{"compound": "near-interface C dangling bond with three Si neighbours in SiO2 on the polar 4H-SiC surfaces", "system": "0.8 Å into the 4H-SiC from interface 2, the C face, (000-1), of 4H-SiC against SiO2, total charge 0, reaction: C-H + HCl → C-Cl + H2", "method": "HISS", "remark": "one path at one site in one model; the reactants have a lower arrangement; not checked against measurements", "energy of the initial state relative to the neutral passivated site alone and HCl in the gas [eV]": 0.58}